TaVW4Mo2 [P-4m2], Zr substituting for Ta, 1 in 4 | DFT-PBEsol | density of states within about 0.4 eV of the Fermi level: 0.486 states/eV per atom
Ba$_2$LaFeO$_6$ [Fm$\bar{3}$m], neutral oxygen vacancy defect, 30-site supercell | DD-RSH-CAM (remark: not the ground state; doubtful) | calculated widest gap near the Fermi level: 0.842 eV
FeCo2 [C2/m], (110) surface, 10.2 Å film | DFT-HSE06 | calculated band gap: 0.00 eV
ordered In$_{0.25}$Al$_{0.75}$As$_{0.25}$Sb$_{0.75}$ [Pm], neutral antisite arsenic on the antimony sublattice (next to 4 Al), 32-atom supercell, elemental reference states | SG4 | formation energy: -0.35 eV